First-principles data

Q: What does r2SCAN with HSE06 band edges give for the H interstitial (H_{i}) in BiGaIr2S6 (space group P21/m) (at the chemical potential limit most favorable to the defect)?
A: The E_f(q = +1, EF = E_VBM) is 0.71 eV and the E_f(q = -1, EF = E_VBM) is 2.74 eV.

Q: What does r2SCAN+rVV10 with HSE06 band edges give for a S-site vacancy (VS) in GeS7Sb4 (space group P21/m) (crystallographic site 2e at (0.54, 0.25, 0.32), synthesis conditions most favoring the defect) (remark: further charges may be stable)?
A: The E_f(q = +2, EF = E_VBM) is -0.60 eV, the E_f(q = +1, EF = E_VBM) is 0.35 eV, the E_f(q = 0, EF = E_VBM) is 1.25 eV, the E_f(q = -1, EF = E_VBM) is 2.33 eV and the E_f(q = -2, EF = E_VBM) is 3.17 eV.